Q: What does DFT-PBE give for SrZnCl4 (strontium zinc chloride) in I41/a, tetragonal?
A: The net magnetization is 0.0 μB/atom.

Task: estimate the DFT-PBE result for La2Cu2Br in R-3m.
Answer: net magnetization 0.0 μB/atom

Task: estimate the DFT-r2SCAN result for Sc2Rh5AuB2 (scandium rhodium gold boride) in P4/mmm, tetragonal.
Answer: net magnetization 0.0 μB/atom

Task: estimate the HSEsol result for Be2PtS3 (beryllium platinum sulfide) in P42/mmc, tetragonal.
Answer: net magnetization 0.0 μB/atom